First-principles data

| Crystal | Symmetry | Case | Theory | Remark | Computed bandgap [eV] |
|---|---|---|---|---|---|
| ordered Zn0.5Cd0.5S0.25Se0.25Te0.5 | P-4, no. 81 | - | HSE06 | - | 1.90 |
| Nb3Ru4Cu | I4/mmm | (100) surface, 11.0 Å film | HSE06 | - | 0.00 |
| MgV2Cl6 | C2/m, no. 12 | 2D sheet, 2 layers | HSE06+D3(BJ) | not the ground state | 4.15 |
| GdPtSi(110) surface | I4_1md, no. 109 | 7.2 Å film | HSE06 | - | 0.00 |